Simulation summary

Formula & Space group & System & Theory & Remark & Specific surface energy [J/m²] & experiment \\
\hline
Sc$_{2}$C & P$\bar{3}$m1 & (10$\bar{1}$0) facet, 11.4 Å film & DFT (r2SCAN) & doubtful: the cells may differ in a second way, such as a distortion that only some of them made, so their differences needn't come from the stated change & 1.64 & - \\
Al$_{2}$InZn$_{2}$ & I4/mmm & (100) facet, 7.9 Å film & PET-OMat-S (machine-learned potential) & - & 0.70 & - \\
delafossite CuYO$_{2}$ & R$\bar{3}$m & (10$\bar{1}$0) facet, 5.1 Å film & DFT-PBEsol & - & 1.83 & - \\
Sn$_{2}$Al$_{2}$GaRhSc$_{3}$ & Amm2 & (010) facet, 17.9 Å film & SG4 & doubtful: it includes the strain energy of another functional's geometry & 1.22 & - \\
SnTi$_{3}$ & I4/mmm & (100) facet, 6.0 Å film & DFT (r2SCAN) & - & 1.75 & - \\
BiIn$_{2}$Ti$_{5}$ & I4/mmm & (100) facet, 8.4 Å film & hybrid DFT (HSE06) & doubtful: it includes the strain energy of another functional's geometry & 1.41 & - \\
BaGeP$_{2}$ & I$\bar{4}$2d & (110) facet, 10.2 Å film & PET-OMAD-S (machine-learned potential) & - & 0.51 & - \\
Cu$_{2}$Ni$_{7}$La$_{3}$ & C2/m & (100) facet, 8.2 Å film & hybrid DFT (HSE06) & doubtful: it includes the strain energy of another functional's geometry & 1.27 & - \\
SrAl2Te4 & P4/nbm & (101) surface, 7.7 Å film & PET-OMat-S (machine-learned potential) & - & 0.40 & - \\
Ni$_{2}$MnW & I4/mmm & (100) facet, 3.5 Å film & DFT (r2SCAN) & doubtful: it includes the strain energy of another functional's geometry & 2.43 & - \\
NiIrSrSb$_{2}$ & P4/nmm & (100) facet, 13.6 Å film & HISS & doubtful: it includes the strain energy of another functional's geometry & 0.89 & - \\
ScKSeTe & R3m & (11$\bar{2}$0) facet, 6.1 Å film & DFT (r2SCAN) & - & 0.53 & - \\
Sc$_{8}$Y & I4/mmm & (110) facet, 6.9 Å film & DFT-PBEsol & - & 1.29 & - \\
Ni$_{4}$MgP$_{2}$ & R$\bar{3}$m & (11$\bar{2}$0) facet, 9.4 Å film & DFT-PBEsol & - & 1.62 & - \\
Pd$_{4}$SrSi$_{4}$ & I4/m & (100) facet, 8.3 Å film & DFT (r2SCAN) & - & 1.29 & - \\
SnY$_{2}$C & P6$_{3}$/mmc & (10$\bar{1}$0) facet, 9.3 Å film & hybrid DFT (HSE06) & doubtful: it includes the strain energy of another functional's geometry & 1.38 & - \\
ScGeTe & P4/nmm & (100) surface, 13.4 Å film & r2SCAN+SOC & doubtful: it includes the strain energy of another functional's geometry & 0.96 & - \\
PdAs$_{2}$O$_{6}$ & P$\bar{3}$1m & (11$\bar{2}$0) facet, 7.3 Å film & DFT-PBEsol & - & 0.97 & - \\
CoNi2 & Immm & (001) surface, 7.3 Å film & hybrid DFT (HSE06) & doubtful: it includes the strain energy of another functional's geometry & 2.03 & - \\
Mo$_{5}$WNb$_{4}$ & P4/mmm & (110) facet, 4.5 Å film & DFT (r2SCAN) & - & 2.86 & - \\
Ga$_{2}$Pd$_{6}$Sc & C2/m & (010) facet, 6.7 Å film & PET-OMat-S (machine-learned potential) & doubtful: the cells may differ in a second way, such as a distortion that only some of them made, so their differences needn't come from the stated change & 1.06 & - \\
Ir3Se2Te4 & C2/m & (110) surface, 7.7 Å film & BLYP & doubtful: it includes the strain energy of another functional's geometry & 0.79 & - \\
Al$_{3}$Rh & P6$_{3}$/mmc & (11$\bar{2}$0) facet, 8.5 Å film & MS0 & doubtful: it includes the strain energy of another functional's geometry & 1.36 & - \\
theta-Al$_{2}$O$_{3}$ & - & (001) facet, 10.9 Å film & DFT (LDA) & - & 1.94 & Al2O3 (phase not stated): mean surface energy = 0.905 J/m² (polycrystal) \\